Calculations on the (11-20) surface of Sc4Au2AgGa in R-3m (4.7 Å film) with HSE (remark: doubtful: it includes the strain energy of another functional's geometry) yield a surface energy of 1.22 J/m2.
Calculations on the (100) surface of Fe2Co2Ni in I4mm (3.7 Å film) with GGA-PBEsol yield a surface energy of 2.79 J/m2.
Calculations on the YScN2 (10-10) surface in R-3m (5.7 Å film) with GGA-PBEsol yield a surface energy of 2.78 J/m2.
With r2SCAN+rVV10, we obtain for the (101) surface of Hf2AgZn2 in P4/mbm (10.2 Å film) a surface energy of 2.21 J/m2.